reaction Ru(CH2CHCHCH2)(PhEt)* → Ru(cyclo[C(CH2CH2)CHCHCHCHCH])(CH2CHCHCH2)* + H* on Ru(10-15) precovered with 11.8 H per nm², 1.69 nm² cell, PhEt: ethylbenzene by rev-vdW-DF2 (remark: this method missed its lab check on clean surfaces' barriers; an adsorbate's ring lies on the surface, and has nearly left its metal) => intrinsic activation energy of the surface step, from the adsorbed reactant 1.16 eV
the reaction SiCl2N(CH3)2* → SiClN(CH3)2* + Cl* on Si/Ti-terminated Ti5Si3(0001) by r²SCAN+rVV10//rev-vdW-DF2 (remark: the same calculation in rev-vdW-DF2 missed its lab check; run without spin, with rev-vdW-DF2's change with spin added; the program warned about an electronic state; the barrier may be too low, as DFT didn't follow the whole path) => intrinsic activation energy of the surface step, from the adsorbed reactant 0.97 eV
*CH2CHCHC → *CHCHCHC + *H on the Al/Ru-terminated RuAl(110) facet by RPBE//rev-vdW-DF2 => intrinsic activation energy of the surface step, from the adsorbed reactant 0.36 eV
the reaction CF2C(O)CC(CF2)O* → CF2C(O)CC(CF)O* + F* on Al/Cu-terminated η2-CuAl(001) (axes b < c < a) by optB88-vdW//rev-vdW-DF2 (remark: the same calculation in rev-vdW-DF2 missed its lab check; the saddle has no imaginary mode on a rigid slab) => intrinsic activation energy of the surface step, from the adsorbed reactant 0.20 eV
the reaction IrCp(CO)2* → IrCp(CO)* + CO* on Ir(111) precovered with 5.6 NH per nm², 1.61 nm² cell by optB88-vdW//rev-vdW-DF2 (remark: the same calculation in rev-vdW-DF2 missed its lab check on clean surfaces' barriers; the layer rearranges into a lower form than its reference; the layer has a lower arrangement that the search missed; counts from the reactant's rearranged layer; the top may be too high, as its layer is in a higher form than the reactant's; the search may have missed a lower arrangement of the layer) => intrinsic activation energy of the surface step, from the adsorbed reactant 0.60 eV
the reaction Si2H6* → 2 SiH3* on Co/Si-terminated CoSi(100) precovered with 1.3 iPr-amd per nm², 1.56 nm² cell, iPr-amd: N,N'-diisopropylacetamidinate by r²SCAN+rVV10//rev-vdW-DF2 (remark: the same calculation in rev-vdW-DF2 missed its lab check on clean surfaces' barriers; it may split as it lands; the barrier may be too high, as the path starts above the reactants' lowest state; the slab's lower magnetic state isn't used) => intrinsic activation energy of the surface step, from the adsorbed reactant 1.22 eV
decomposition of adsorbed RhO(acac) to adsorbed Rh(acac) and an adsorbed O atom on Rh(100), acac: acetylacetonate by optB88-vdW//rev-vdW-DF2 (remark: the same calculation in rev-vdW-DF2 missed its lab check) => intrinsic activation energy of the surface step, from the adsorbed reactant 0.60 eV
SiH3N(CH3)2* splitting into N(CH3)2* and SiH3* on the (112) facet of tetragonal MoSi2, Si-terminated, with 8.1 Cl per nm² preadsorbed, supercell area of 1.24 nm² by RPBE//rev-vdW-DF2 (remark: the surface itself rearranges; the layer has a lower arrangement that the search missed; the layer rearranges into a higher form than its reference, and a lower one may exist; may include a further rebuilding of the surface; the reactant is unbound in this method, so this means little) => intrinsic activation energy of the surface step, from the adsorbed reactant 4.40 eV
*CHOH → *HCO + *H on the Hf/N-terminated HfN(100) facet by rev-vdW-DF2 (remark: this method missed its lab check) => intrinsic activation energy of the surface step, from the adsorbed reactant 0.59 eV
reaction Si2Cl6* → 2 SiCl3* on Si-terminated IrSi(011) (axes b < a < c) precovered with 7.6 Cl per nm², supercell area of 1.57 nm² by optB88-vdW//rev-vdW-DF2 (remark: the same calculation in rev-vdW-DF2 missed its lab check on clean surfaces' barriers; the layer rearranges into a higher form than its reference, and a lower one may exist; only an estimate, as no saddle converged) => intrinsic activation energy of the surface step, from the adsorbed reactant 3.39 eV, Ea,app (from the gas-phase reactant) 2.78 eV
reaction Al(CH3CH(CH2)CH3)(iPr-amd)* → Al(CH3CH(CH2)CH3)* + iPr-amd* on Al-terminated Ni2Al3(10-11), iPr-amd: N,N'-diisopropylacetamidinate by optB88-vdW//rev-vdW-DF2 (remark: the same calculation in rev-vdW-DF2 missed its lab check) => intrinsic activation energy of the surface step, from the adsorbed reactant 1.11 eV
H elimination from adsorbed SiHF3 to adsorbed SiF3 on Si-terminated ZrSi2(021) (lattice axes c < a < b) by rev-vdW-DF2 (remark: this method missed its lab check) => intrinsic activation energy of the surface step, from the adsorbed reactant 0.20 eV, Ea,app (from the gas-phase reactant) -0.01 eV
reaction Mo(CH2CHCH2)Cp(CO)2* → MoCp(CO)2* + CH2CHCH2* on Mo(321) precovered with 1.8 (Cp) per nm², supercell area of 1.67 nm² by RPBE//rev-vdW-DF2 (remark: an adsorbate's ring lies on the surface, and has nearly left its metal; it may split as it lands; the barrier may be far too high, as the path may not begin at the reactant's lowest pose; DFT didn't follow the whole path) => intrinsic activation energy of the surface step, from the adsorbed reactant 0.48 eV
the reaction Al(N(CH3)2)Br2* → Al(N(CH3)2)Br* + Br* on Al-terminated D023-ZrAl3(110) by r²SCAN+rVV10//rev-vdW-DF2 (remark: the same calculation in rev-vdW-DF2 missed its lab check) => intrinsic activation energy of the surface step, from the adsorbed reactant 0.09 eV, Ea,app (from the gas-phase reactant) -2.81 eV
reaction Si3H8* → SiH3SiH2* + SiH3* on Si-terminated CoSi2(111) precovered with 1.3 iPr-amd per nm², 1.49 nm² cell, iPr-amd: N,N'-diisopropylacetamidinate by r²SCAN+rVV10//rev-vdW-DF2 (remark: the same calculation in rev-vdW-DF2 missed its lab check on clean surfaces' barriers; a lower path, on which other bonds change too, may exist; only an estimate, as no saddle converged) => intrinsic activation energy of the surface step, from the adsorbed reactant 0.43 eV, transition-state energy relative to the separately adsorbed products 2.20 eV, Ea,app (from the gas-phase reactant) 0.05 eV
step with initial state cyclo[C(CH3)(NCH3)N(CH3)Si]* and final state SiC(CH3)(NCH3)2* on Ni (111) by r²SCAN+rVV10//rev-vdW-DF2 (remark: the same calculation in rev-vdW-DF2 missed its lab check; a bond is so stretched that an adsorbate may be little more than its pieces; probably too high; only an estimate, as no saddle converged; further bonds break past the saddle) => intrinsic activation energy of the surface step, from the adsorbed reactant 1.20 eV
reaction CH3* → CH2* + H* on Si-terminated NiSi2(111) precovered with 5.2 CH3 per nm², supercell area of 1.15 nm² by optB88-vdW//rev-vdW-DF2 (remark: the same calculation in rev-vdW-DF2 missed its lab check on clean surfaces' barriers) => intrinsic activation energy of the surface step, from the adsorbed reactant 1.72 eV, transition-state energy relative to the separately adsorbed products 0.85 eV, transition-state destabilization relative to the clean surface, both energies referenced to the gas (positive = less stable) 0.05 eV
reaction Cu(Me-amd)* → Cu* + Me-amd* on Al-terminated θ-CuAl2(001) precovered with 16.4 H per nm², 1.46 nm² cell, Me-amd: N,N'-dimethylacetamidinate by optB88-vdW//rev-vdW-DF2 (remark: the same calculation in rev-vdW-DF2 missed its lab check on clean surfaces' barriers; the surface itself rearranges; the layer rearranges into a higher form than its reference, and a lower one may exist; an adsorbed state may be short-lived; it may split as it lands; the saddle has no imaginary mode on a rigid slab; the search may have missed a lower arrangement of the layer; may include a further rebuilding of the surface) => intrinsic activation energy of the surface step, from the adsorbed reactant 0.33 eV
the reaction Ni(iPr-dad)2* → Ni(iPr-dad)* + iPr-dad* on Al/Ni-terminated NiAl(110) precovered with 21.9 Ni per nm², 1.64 nm² cell, iPr-dad: 1,4-diisopropyl-1,4-diazabutadiene by r²SCAN+rVV10//rev-vdW-DF2 (remark: the same calculation in rev-vdW-DF2 missed its lab check on clean surfaces' barriers; may include the slab's own magnetism; the barrier may be far too high, as the path may not begin at the reactant's lowest pose; the program warned about an electronic state; DFT didn't follow the whole path) => intrinsic activation energy of the surface step, from the adsorbed reactant 0.84 eV
surface step IrCl(CO)(ads) → IrCl(ads) + CO(ads) on Al/Ir-terminated IrAl(110) with a preadsorbed I coverage of 4.9 nm⁻², supercell area of 1.02 nm² by rev-vdW-DF2 (remark: this method missed its lab check on clean surfaces' barriers) => intrinsic activation energy of the surface step, from the adsorbed reactant 1.73 eV, transition-state energy relative to the separately adsorbed products 1.99 eV, transition-state destabilization relative to the clean surface, both energies referenced to the gas (positive = less stable) 1.19 eV
CHCCHCC* → CCCHCC* + H* on Al-precovered Al/Co-terminated CoAl(110) (14.3 Al/nm²), supercell area of 0.91 nm² by optB88-vdW//rev-vdW-DF2 (remark: the same calculation in rev-vdW-DF2 missed its lab check on clean surfaces' barriers; the surface itself rearranges) => intrinsic activation energy of the surface step, from the adsorbed reactant 1.69 eV, transition-state energy relative to the separately adsorbed products 1.61 eV, transition-state destabilization relative to the clean surface, both energies referenced to the gas (positive = less stable) 1.63 eV
reaction CH3* → CH2* + H* on Ru/Si-terminated CsCl-type RuSi(110) precovered with 8.2 CH3 per nm², supercell area of 0.97 nm² by optB88-vdW//rev-vdW-DF2 (remark: the same calculation in rev-vdW-DF2 missed its lab check on clean surfaces' barriers; the surface itself rearranges; the layer rearranges into a higher form than its reference, and a lower one may exist) => intrinsic activation energy of the surface step, from the adsorbed reactant 0.41 eV, transition-state energy relative to the separately adsorbed products 0.48 eV, transition-state destabilization relative to the clean surface, both energies referenced to the gas (positive = less stable) 0.45 eV
hydrogen transfer from adsorbed HCHO to the Si-terminated HfSi(210) surface (b < c < a setting) to form adsorbed HCO by r²SCAN+rVV10//rev-vdW-DF2 (remark: the same calculation in rev-vdW-DF2 missed its lab check) => intrinsic activation energy of the surface step, from the adsorbed reactant 0.86 eV, Ea,app (from the gas-phase reactant) -1.22 eV